Simulation summary

Q: What does GLLB-SC give for VBiO5 [C2/c] (+0.75% (001) biaxial strain)?
A: The calculated minimum vertical band gap is 2.418 eV.

Q: What does r2SCAN meta-GGA give for Pb3ZnSe4 [Amm2]?
A: The harmonic mean of the directional hole effective masses is 0.309 m0.

Task: estimate the r²SCAN+D3(BJ) result for Au3SF2 [Immm] (+1.6% uniaxial strain along [100]).
Answer: lowest ω_opt(Γ) (< 0 if imaginary) -86.07 cm⁻¹

Task: estimate the DFT (PBEsol) result for Sc3Se2SF3 [R32].
Answer: average volume per atom 15 Å3/atom

Task: estimate the r2SCAN meta-GGA result for Pt5AuIn2 [I4/mmm].
Answer: phonon-limited in-plane resistivity ρ_ab at room temperature 19.91 micro-ohm cm, c-axis electron-phonon resistivity at room temperature 20.77 micro-ohm cm, λ_e-ph 0.288 and mean free path of electrons at room temperature 8.545 nm

Q: What does DFT (PBEsol) give for GaAl2N3 [I4/mmm] (at 10 GPa) (remark: without LO-TO splitting)?
A: The highest phonon wavenumber at q = 0 (without LO–TO splitting) is 740 cm⁻¹.

Q: What does DFT-LDA give for MgAg2GeSe4 [I-42m] (remark: doubtful: the gap is so narrow that the bands may be crossed or inverted)?
A: The calculated minimum vertical band gap is 0.031 eV.

Q: What does DFT (PBEsol) give for ZrNb3C4 [I4/mmm]?
A: The elastic constant C33 is 665.9 GPa, the elastic constant C44 is 171.7 GPa, the ν (Hill average) is 0.219, the polycrystalline longitudinal sound velocity is 8.692 km s⁻¹, the transverse elastic wave velocity in the polycrystal is 5.215 km s⁻¹ and the Debye temperature derived from elastic moduli is 763.4 K.